First-principles data

Mg2CdPI2Cl (P4/mmm, #123), +2% axial strain in the [001] direction
functional: PBE
unit cell dimension a: 5.660 Å
cell parameter along the c axis: 5.967 Å
theoretical density: 4.180 g/cm³
mean NN distance: 2.830 Å
min. Cl–1NN distance: 2.830 Å
maximum distance from Cl to its first-shell neighbors: 2.830 Å

IrCo (R-3m), -0.75% biaxial strain in the (0001) plane
functional: PBE
remark: not the ground state
unit cell dimension a: 2.644 Å
cell parameter along the c axis: 12.66 Å
theoretical density: 16.32 g/cm³
mean NN distance: 2.605 Å
min. Co–1NN distance: 2.605 Å
maximum distance from Co to its first-shell neighbors: 2.644 Å